Calculated properties

three-N-backbonded Ga dangling bond plus OH near the interface between Si3N4 and the polar faces of Al0.25Ga0.75N, 0.6 Å into the Al0.25Ga0.75N from interface 1, the metal face, (0001), of Al0.25Ga0.75N against Si3N4 | r2SCAN (remark: one site in one model; the defect moves or rebonds away from this site; the site was built around H, so may be tight; a lower structure may be missing; the passivant also bonds to other atoms; its depth differs with its charge; not checked against measurements) | E_bind (> 0 for bound) with respect to free OH•, EF at CBM(Al0.25Ga0.75N): 4.44 eV
Mo2C (dimolybdenum carbide) (space group Pbcn), cadmium diffusing by the vacancy mechanism, on Mo's site, paired with a vacancy of Mo, axes a < c < b, rich limits set by the pure elements or spontaneous vacancies, ignoring other compounds | r2SCAN (remark: this method missed its lab check; diffusion in real samples may be far faster) | Mo-rich activation energy for diffusion via equilibrium vacancies: 5.05 eV | C-rich activation energy for diffusion via equilibrium vacancies: 4.79 eV